Q: What does SevenNet-0 (machine-learned potential) give for TaMo4CN4 (P3m1)?
A: The elastic stiffness coefficient c44 is 93.31 GPa, the VRH Poisson's ratio is 0.348, the longitudinal sound speed in the polycrystalline material is 6.949 km s⁻¹, the isotropic aggregate V_S is 3.354 km s⁻¹ and the Debye temperature from elastic constants is 513.1 K.

Task: estimate the SevenNet-0 (machine-learned potential) result for Ca3ZnAl3In2 (P-62m).
Answer: elastic stiffness coefficient c44 22.45 GPa, VRH Poisson's ratio 0.320, longitudinal sound speed in the polycrystalline material 4.278 km s⁻¹, isotropic aggregate V_S 2.199 km s⁻¹ and Debye temperature from elastic constants 255.8 K

Q: What does MACE-MPA-0 (machine-learned potential) give for MgCdZnSe3 (P3m1)?
A: The elastic stiffness coefficient c44 is 14.86 GPa, the VRH Poisson's ratio is 0.331, the longitudinal sound speed in the polycrystalline material is 3.929 km s⁻¹, the isotropic aggregate V_S is 1.973 km s⁻¹ and the Debye temperature from elastic constants is 219.6 K.

Q: What does MACE-MPA-0 (machine-learned potential) give for Pd2Ni2GeSi (P4mm)?
A: The elastic stiffness coefficient c44 is 51.23 GPa, the VRH Poisson's ratio is 0.386, the longitudinal sound speed in the polycrystalline material is 4.775 km s⁻¹, the isotropic aggregate V_S is 2.058 km s⁻¹ and the Debye temperature from elastic constants is 291.4 K.

Task: estimate the MACE-MPA-0 (machine-learned potential) result for V2MoRu (P4/mmm).
Answer: elastic stiffness coefficient c44 76.46 GPa, VRH Poisson's ratio 0.340, longitudinal sound speed in the polycrystalline material 6.699 km s⁻¹, isotropic aggregate V_S 3.301 km s⁻¹ and Debye temperature from elastic constants 455.7 K

Task: estimate the PET-OMat-S (machine-learned potential) result for TaNbPt4Al6 (I4/mmm).
Answer: elastic stiffness coefficient c44 77.28 GPa, VRH Poisson's ratio 0.342, longitudinal sound speed in the polycrystalline material 4.309 km s⁻¹, isotropic aggregate V_S 2.114 km s⁻¹ and Debye temperature from elastic constants 282.5 K

Q: What does PET-OMAD-S (machine-learned potential) give for BaCaLa2Ir (P4/mmm)?
A: The elastic stiffness coefficient c44 is 11.73 GPa, the VRH Poisson's ratio is 0.280, the longitudinal sound speed in the polycrystalline material is 3.217 km s⁻¹, the isotropic aggregate V_S is 1.779 km s⁻¹ and the Debye temperature from elastic constants is 177.6 K.

Task: estimate the SevenNet-l3i5 (machine-learned potential) result for Cd4SSe2Te (R3m).
Answer: elastic stiffness coefficient c44 23.65 GPa, VRH Poisson's ratio 0.339, longitudinal sound speed in the polycrystalline material 3.653 km s⁻¹, isotropic aggregate V_S 1.804 km s⁻¹ and Debye temperature from elastic constants 208.6 K